Computed values

We ran DFT (r2SCAN) on the (100) surface of Fr2WOCl5 (I4mm) (3.6 Å film) and found that its DOS within ~0.2 eV of EF is 0.562 states/eV per atom. When a GePt8(001) slab (I4/mmm) (slab thickness = 4.0 Å) is calculated with DFT (r2SCAN) (remark: doubtful), the DOS within ~0.2 eV of EF is 1.260 states/eV per atom.